RbLiCaSe2 [I-4m2] by DFT (r2SCAN) → formation energy -1.63 eV per atom
CaLaPt [Cmcm] by vdW-DF-cx → formation energy -0.73 eV per atom
orthorhombic Sc2HfO4 [Cmmm] by SevenNet-0 (machine-learned potential) → formation energy -3.06 eV per atom
rhombohedral ScLiSTe [R-3m] by PET-OMat-S (machine-learned potential) → formation energy -1.36 eV per atom
monoclinic Ge2Si3C3 [Pm] by r²SCAN+SOC → formation energy 0.26 eV per atom
HfW2Si2C5 [R3m] by r²SCAN+SOC → formation energy 0.17 eV per atom
tetragonal NbNi2Si2 [I4/mmm] by DFT (LDA) → formation energy -0.67 eV per atom
monoclinic Ag4Br2I3Cl3 [Cm] by TPSS (remark: doubtful: it includes the strain energy of another functional's geometry) → formation energy -0.24 eV per atom
tetragonal Li4HfS4 [I-42m] by PBEsol+SOC → formation energy -1.35 eV per atom
cubic Mn2OsSn [F-43m] by TM → formation energy 0.13 eV per atom
rhombohedral BAl6P6As [R3m] by hybrid DFT (HSE06) → formation energy -0.54 eV per atom
HfTiMoPt [P4mm] by r²SCAN+rVV10 → formation energy -0.65 eV per atom
tetragonal Pb2ScNbO6 [P4/mmm] by mBEEF → formation energy -2.43 eV per atom
HfGaAl [Imma] by DFT (LDA) → formation energy -0.48 eV per atom
monoclinic Ag2HgGeS3Te [Cm] by optPBE-vdW → formation energy -0.22 eV per atom
orthorhombic Pd2Co5NiGe4 [Fmm2] by SevenNet-0 (machine-learned potential) → formation energy -0.27 eV per atom